First-principles data

crystal; symmetry; system; functional; remark; result
substitutional Mg on the Ni site at the Σ5(310)[001] symmetric tilt grain boundary of CsCl-type NiAl; -; segregant areal density 3.86 nm^-2; LAK + Landauer transport; "the same calculation in r2SCAN missed its lab check on pure metals' clean boundaries; the solute changed the boundary's structure; may not be converged"; "ΔRA relative to the clean boundary 0.365 fΩ m²; resistance-area product 0.959 fΩ m²; mean electron reflectivity 48.9 %; G/A (Landauer) 0.5099 ×10¹⁵ S/m²"
CdTe; #216; (110)-oriented surface, slab thickness 18.5 Å, 1×1 surface unit cell, geometry optimized, interplanar distance at the cut 2.32 Å, mixed Cd/Te termination on both faces, Cd at depth 2.41 Å from the uppermost atom; r2SCAN; -; "vertical shift from the bulk lattice site (positive towards the vacuum) 0.12 Å; displacement parallel to the surface from the ideal bulk site 0.03 Å; Bader charge 0.59 e; shortest cadmium-tellurium distance 2.812 Å"
a single W adatom on W(110) with Pb in a quarter of its top layer; -; -; RPBE; "not checked against measurements; the adatom is metastable, as it's lower once it enters or rearranges the surface; it may sink or react before it hops; the added element's arrangement is assumed"; "activation energy for adatom hopping along the easiest direction 2.088 eV; activation barrier for atomic exchange between the adatom and the surface layer 1.507 eV"
gas-phase reaction IrHBr2 → IrBr + HBr; -; -; transition-state theory on ωB97M(2)//PBE0-D3(BJ); "not checked against measurements; the saddle lies below the separated products; spin-orbit coupling is treated only roughly"; "log10 of the first-order rate coefficient at the high-pressure limit, in s⁻¹, at 200 °C -12.4; log10 of the first-order rate coefficient at the high-pressure limit, in s⁻¹, at 300 °C -7.4; log10 of the first-order rate coefficient at the high-pressure limit, in s⁻¹, at 400 °C -3.9"